{"formula": "diamond cubic Si", "sg": "Fd-3m", "case": "interstitial Nb, charge +1, spin 1, about C3v symmetry, nucleus: Si with 4 Si at 2.35 to 2.44 Å and 1 Nb at 2.75 Å, 2.75 Å from the atom with the most spin, mean of 3 alike", "xc": "HSE06", "remark": "sensitive to the k-mesh; the isotropic part lacks core polarization", "isotropic ²⁹Si hyperfine parameter A_iso [MHz]": -4.31, "anisotropic ²⁹Si hyperfine constant b (A∥ = a + 2b) [MHz]": -7.30}
{"formula": "β-Si3N4(0001) with 6.0 NH2 and 6.0 NH per nm²", "case": "Hf atom (bonded to 4 O, and to N of the surface) of intact adsorbed Hf(OEt)4, coverage 0.67 per nm²", "xc": "HSE06 ΔSCF on r2SCAN+rVV10 geometries", "remark": "not checked against measurements; less sure for a transition metal in a compound", "core-level Hf 4f7/2 binding-energy shift (relative to Hf bonded to 4 O in gaseous Hf(OEt)4) [eV]": -1.29}